Compound & Symmetry & System & Method & Remark & Result & observed \\
\hline
Tb3Cu20Sb11 & F-43m & (100) surface & r2SCAN & - & adsorption energy of H2O by r2SCAN -1.01 eV; adsorption energy of NH3 by r2SCAN -1.17 eV; adsorption energy of H2O less that of NH3 by r2SCAN 0.157 eV & - \\
ZnNiF6 & R-3 & - & r2SCAN & - & volume 11.1 Å³ per atom & - \\
ZrZn$_{3}$ & P6$_{3}$/mmc, #194 & - & LDA & - & shear modulus 49 GPa; Young's modulus 129 GPa & - \\
Rb$_{4}$PrBi(IO$_{3}$)$_{10}$ & C2, #5 & - & r2SCAN & - & bulk modulus 30 GPa & - \\
Rb$_{2}$MoO$_{4}$ & Pnma, #62 & - & r2SCAN+rVV10 & - & density 3.99 g/cm³; energy above competing phases 7 meV/atom; cohesive energy 5.01 eV/atom & density 3.831 g/cm³ (II, orthorhombic, Pmcn setting, X-ray powder diffraction) \\
LaEuMg$_{4}$ & F$\bar{4}$3m, #216 & (100) face & r2SCAN+rVV10 & - & surface energy 0.93 J/m² & - \\
rock-salt PbSe & Fm-3m & start: HSE06 & G0W0 from HSE06 & - & least direct gap by G0W0 from HSE06 0.91 eV; excess of the least direct gap over the band gap by G0W0 from HSE06 0.00 eV & smallest direct gap 0.29 eV (rocksalt, 300 K) \\
PdV$_{2}$O$_{6}$ & C2/c, #15 & (11$\bar{1}$) face & r2SCAN+U+rVV10 & perhaps lowered by a distortion & surface energy 0.67 J/m² & - \\
Ta$_{2}$VC$_{2}$ & R$\bar{3}$m, #166 & - & PBEsol & - & energy of formation -0.60 eV per atom & - \\
Mo$_{2}$Be$_{3}$B$_{2}$ & Cmmm, #65 & (130) face & r2SCAN & - & surface energy 2.12 J/m² & - \\
realgar (As4S4) & P21/c & interstitial F & the study of a defect in DD-RSH-CAM (with r2SCAN+rVV10's lattice and size correction) & - & defect's donor level by DD-RSH-CAM, below the conduction-band bottom 1.87 eV; defect's acceptor level by DD-RSH-CAM, above the valence-band top 1.29 eV; defect's deepest level by DD-RSH-CAM, from the nearer band edge 1.29 eV & - \\
KBaBiWO$_{6}$ & F$\bar{4}$3m, #216 & - & r2SCAN+rVV10, without spin-orbit coupling, averaged at 300 K, over all directions & - & mean hole mass 0.34 mₑ & - \\